When interstitial P in cubic BAs (F-43m) (charge +1) is calculated with HSE06 (remark: from a small supercell, whose images affect the defect strongly), the distance between P and its 3rd closest As neighbor is 2.70 Å, the spring constant for stretching between phosphorus and the 3rd closest arsenic atom is 4.5 eV/Å², the P–B distance (4th nearest B atom) is 2.74 Å and the P–B stretching force constant for the 4th nearest B atom is 0.3 eV/Å².